DFT results

B3LYP-D4/C-PCM run on the first transition state in the aqueous cleavage of the In-As bond of In(OH)2(H2O)-AsH2 (a cluster model of InAs) by OH⁻, 3 further explicit waters, etchant at 1 mol/L, hydrolysis; at this point: In-As breaks finished: r(In–As_leaving) = 3.623 Å, magnitude of the imaginary frequency ν‡ = 54 cm-1